First-principles data

Calculations on NdMo$_{2}$Si$_{2}$C (space group P4/mmm, tetragonal) (spin polarization neglected) with PBE yield a density of 6.94 g/cm³ and a states at Fermi level of 0.52 per eV per atom.

With PBE, we obtain for GdPt$_{2}$Si (space group Pnma, orthorhombic) a density of 13.26 g/cm³, an energy above competing phases of -16 meV/atom, a cohesive energy of 5.96 eV/atom and a states at Fermi level of 0.42 per eV per atom.

With r²SCAN, we obtain for LaAcAl$_{2}$O$_{6}$ (space group I4/mmm, tetragonal) a density of 7.65 g/cm³, an energy above competing phases of 5 meV/atom and a cohesive energy of 6.77 eV/atom.

Calculations on TaNbCo$_{4}$In$_{2}$ (space group R$\bar{3}$m, rhombohedral) with r²SCAN yield a density of 10.65 g/cm³, an energy above competing phases of 0 meV/atom, a cohesive energy of 4.90 eV/atom and a states at Fermi level of 0.20 per eV per atom.